First-principles data

Crystal & Space group & Theory & Modulus of rigidity [GPa] & E-modulus [GPa] \\
\hline
Sc$_3$HfIrPt$_3$BiSb$_3$ & R3m & PBEsol & 59 & 153 \\
Mg$_4$Te$_3$S & Pmm2 & r2SCAN+rVV10 & 15 & 40 \\
FeAlGe & P4/nmm & r²SCAN & 78 & 180 \\
Mn$_8$AsSe$_7$ & P$\bar{6}$m2 & PBEsol & 37 & 88 \\
Ni5Pt6 & P1 & r²SCAN & 80 & 215 \\
NaLaCr$_2$O$_4$ & P4/mmm & r2SCAN+U & 60 & 149 \\
NiMnO$_2$ & Pnnm & r2SCAN+U & 70 & 185 \\
tungsten phosphide & I4$_1$md & r²SCAN & 129 & 332 \\
Co$_4$Ni$_2$Cu$_{11}$ & R$\bar{3}$m & r²SCAN & 67 & 179 \\
Fe$_3$Ga$_5$O$_{12}$ & Pm & r²SCAN & 72 & 191 \\
Nb$_4$AlC$_2$ & Cmcm & r²SCAN & 114 & 291 \\
MnAs$_2$ & Pnnm & PBEsol & 99 & 243 \\
Mn4Co8Ge3P & Pm-3m & r²SCAN & 106 & 274 \\
Mg$_3$ZnS$_4$ & P$\bar{4}$3m & r²SCAN & 24 & 63 \\
CaMnN$_2$ & P2$_1$/c & PBEsol & 30 & 83 \\
Mn2Fe5GaN8 & Cmm2 & r²SCAN & 62 & 165 \\
MoSi & Pm$\bar{3}$m & r²SCAN & 58.3 & 161 \\
CuIr$_3$O$_8$ & Immm & r²SCAN & 88.7 & 238 \\
TiFeAl & Pnma & r²SCAN & 57 & 149 \\
NiFeHTeO6 & P21 & r2SCAN+U & 86 & 215 \\
Li$_2$MgTi$_3$Sb$_2$Te$_3$ & R3m & r²SCAN & 30 & 76 \\
GeTcO$_4$ & P2$_1$/c & r²SCAN & 112 & 291 \\
MnCo$_2$Sn$_3$ & Cmmm & r²SCAN & 59 & 147 \\
La8Ti5Tc3O28 & R-3m & r2SCAN+U & 89 & 228 \\
Fe(OH)Br & C2/m & r2SCAN+U+rVV10 & 17 & 44 \\
Cr$_5$CoGa$_3$ & I4mm & r²SCAN & 84 & 200 \\
CmCoSi & Pnma & r²SCAN & 64 & 158 \\
AlV$_3$N$_4$ & P6$_3$/mmc & r²SCAN & 272 & 642 \\
NaAgSn$_2$F$_{10}$·2H$_2$O & C2/m & r²SCAN & 10 & 25 \\
Be(NO$_3$)F & P2$_1$2$_1$2$_1$ & r2SCAN+rVV10 & 9 & 22 \\
chalcopyrite ZnGeSb$_2$ & - & r2SCAN+D4 & 32 & 81 \\
tetragonal Heusler Pt$_2$MnGa & - & r²SCAN & 58 & 157 \\